transition-state theory with Eckart tunneling on ωB97M-V//ωB97X-D3(BJ) run on the gas-phase protolysis AlHCl2 + H2 → AlH2Cl + HCl (remark: this method missed its lab check on rates) finished: log10 of the per-collision reaction probability at 100 °C in the high-pressure limit = -22.7, log10 of the per-collision reaction probability at 200 °C in the high-pressure limit = -18.5, log10 of the per-collision reaction probability at 300 °C in the high-pressure limit = -15.8, log10 of the per-collision reaction probability at 400 °C in the high-pressure limit = -13.9
transition-state theory with Eckart tunneling on ωB97M-V//ωB97X-D3(BJ) run on gas-phase ligand-exchange reaction TiF4 + BBr3 → TiBrF3 + BBr2F (remark: not checked against measurements) finished: log10 of the per-collision reaction probability at 100 °C in the high-pressure limit = -6.5, log10 of the per-collision reaction probability at 200 °C in the high-pressure limit = -6.0, log10 of the per-collision reaction probability at 300 °C in the high-pressure limit = -5.7, log10 of the per-collision reaction probability at 400 °C in the high-pressure limit = -5.5
transition-state theory with Eckart tunneling on ωB97M-V//ωB97X-D3(BJ) run on gas-phase ligand-exchange reaction PtCl2(CO)2 + Ga(CH3)3 → Pt(CH3)Cl(CO)2 + Ga(CH3)2Cl (remark: not checked against measurements) finished: log10 of the per-collision reaction probability at 100 °C in the high-pressure limit = -10.7, log10 of the per-collision reaction probability at 200 °C in the high-pressure limit = -9.7, log10 of the per-collision reaction probability at 300 °C in the high-pressure limit = -9.0, log10 of the per-collision reaction probability at 400 °C in the high-pressure limit = -8.5
transition-state theory with Eckart tunneling on ωB97M-V//ωB97X-D3(BJ) run on gas-phase proton-transfer ligand exchange between WOCl4 and CH3C(O)OH forming WO(CH3C(O)O)Cl3 + HCl (remark: this method missed its lab check on rates; overstated, as the saddle lies below the reactants) finished: log10 of the per-collision reaction probability at 100 °C in the high-pressure limit = -2.8, log10 of the per-collision reaction probability at 200 °C in the high-pressure limit = -3.3, log10 of the per-collision reaction probability at 300 °C in the high-pressure limit = -3.6, log10 of the per-collision reaction probability at 400 °C in the high-pressure limit = -3.8
transition-state theory with Eckart tunneling on ωB97M-V//ωB97X-D3(BJ) run on gas-phase protolysis Zr(N(CH3)2)4 + N2H4 → Zr(N(CH3)2)3(NH2NH) + HN(CH3)2 (remark: this method missed its lab check on rates; overstated, as the saddle lies below the reactants) finished: log10 of the per-collision reaction probability at 100 °C in the high-pressure limit = -4.3, log10 of the per-collision reaction probability at 200 °C in the high-pressure limit = -4.7, log10 of the per-collision reaction probability at 300 °C in the high-pressure limit = -4.9, log10 of the per-collision reaction probability at 400 °C in the high-pressure limit = -4.9
transition-state theory with Eckart tunneling on ωB97M-V//ωB97X-D3(BJ) run on the gas-phase oxygen transfer Rh(hfac)(CO)2 + N2O → RhO(hfac)(CO)2 + N2, hfac: hexafluoroacetylacetonate (remark: this method missed its lab check on rates; needs a change of spin, so may be far slower; a path in another spin may be far faster; a far lower saddle may exist) finished: log10 of the per-collision reaction efficiency for the triplet channel at 100 °C in the high-pressure limit = -34.0, log10 of the per-collision reaction efficiency for the triplet channel at 200 °C in the high-pressure limit = -27.6, log10 of the per-collision reaction efficiency for the triplet channel at 300 °C in the high-pressure limit = -23.4, log10 of the per-collision reaction efficiency for the triplet channel at 400 °C in the high-pressure limit = -20.4
transition-state theory with Eckart tunneling on ωB97M-V//ωB97X-D3(BJ) run on gas-phase silylation Ni(CH2CHCH2)Cp + SiHCl3 → Ni(SiCl3)Cp + CH3CHCH2 (remark: not checked against measurements; part of the path wasn't followed, so the barrier may be higher; needs a change of spin, so may be far slower) finished: base-10 logarithm of the high-pressure-limit probability of reaction per collision on the singlet potential energy surface at 100 °C = -12.9, base-10 logarithm of the high-pressure-limit probability of reaction per collision on the singlet potential energy surface at 200 °C = -11.4, base-10 logarithm of the high-pressure-limit probability of reaction per collision on the singlet potential energy surface at 300 °C = -10.3, base-10 logarithm of the high-pressure-limit probability of reaction per collision on the singlet potential energy surface at 400 °C = -9.6
transition-state theory with Eckart tunneling on ωB97M-V//ωB97X-D3(BJ) run on protolytic elimination of HF from MoClF5 + HCl to form MoCl2F4 in the gas phase (remark: this method missed its lab check on rates) finished: log10 of the per-collision reaction probability at 100 °C in the high-pressure limit = -16.9, log10 of the per-collision reaction probability at 200 °C in the high-pressure limit = -14.2, log10 of the per-collision reaction probability at 300 °C in the high-pressure limit = -12.4, log10 of the per-collision reaction probability at 400 °C in the high-pressure limit = -11.2
transition-state theory with Eckart tunneling on ωB97M-V//ωB97X-D3(BJ) run on protolytic elimination of HF from RuF5 + HBr to form RuBrF4 in the gas phase (remark: this method missed its lab check on rates; in ωB97M-V at 300 °C it's limited by collisions, so only an upper bound; overstated, as the saddle lies below the reactants) finished: log10 of the per-collision reaction probability at 100 °C in the high-pressure limit = 0.0, log10 of the per-collision reaction probability at 200 °C in the high-pressure limit = 0.0, log10 of the per-collision reaction probability at 300 °C in the high-pressure limit = -0.1, log10 of the per-collision reaction probability at 400 °C in the high-pressure limit = -0.3
transition-state theory with Eckart tunneling on ωB97M-V//ωB97X-D3(BJ) run on protolytic elimination of CH4 from W(CH3)6 + HCOOH to form W(HCOO)(CH3)5 in the gas phase (remark: this method missed its lab check on rates) finished: log10 of the per-collision reaction probability at 100 °C in the high-pressure limit = -8.8, log10 of the per-collision reaction probability at 200 °C in the high-pressure limit = -8.5, log10 of the per-collision reaction probability at 300 °C in the high-pressure limit = -8.2, log10 of the per-collision reaction probability at 400 °C in the high-pressure limit = -8.0
transition-state theory with Eckart tunneling on ωB97M-V//ωB97X-D3(BJ) run on the gas-phase abstraction Mo(PhEt)2 + CH3 → Mo(cyclo[C(CHCH3)CHCHCHCHCH])(PhEt) + CH4, PhEt: ethylbenzene (remark: not checked against measurements) finished: log10 of the per-collision reaction probability at 100 °C in the high-pressure limit = -9.0, log10 of the per-collision reaction probability at 200 °C in the high-pressure limit = -8.1, log10 of the per-collision reaction probability at 300 °C in the high-pressure limit = -7.4, log10 of the per-collision reaction probability at 400 °C in the high-pressure limit = -6.8
transition-state theory with Eckart tunneling on ωB97M-V//ωB97X-D3(BJ) run on protolytic elimination of HCl from TaCl5 + CH3CH2OH to form Ta(CH3CH2O)Cl4 in the gas phase (remark: this method missed its lab check on rates; overstated, as the saddle lies below the reactants) finished: log10 of the per-collision reaction probability at 100 °C in the high-pressure limit = -3.4, log10 of the per-collision reaction probability at 200 °C in the high-pressure limit = -3.8, log10 of the per-collision reaction probability at 300 °C in the high-pressure limit = -4.1, log10 of the per-collision reaction probability at 400 °C in the high-pressure limit = -4.2